[LAK on r2SCAN geometries] InGaZnO4 in the amorphous phase, H atom (of a hydroxyl; nearest O at 0.973 and 1.95 Å; its O has Zn at 2.02 Å (which has 5 O), Zn at 2.06 Å (5 O), In at 2.22 Å (6 O)) at interstitial H (charge -1; as a hydroxyl; nearest metals Zn at 2.4 Å, Zn at 2.5 Å, Ga at 2.5 Å, Ga at 2.5 Å and In at 2.8 Å) (remark: such values missed their lab check, which had only other elements; a learned potential made the glass; metals trap two of the electrons, and in HSE06 such forms are almost never as stable as charge +1): ²H C_Q = 0.263 MHz, quadrupolar asymmetry = 0.04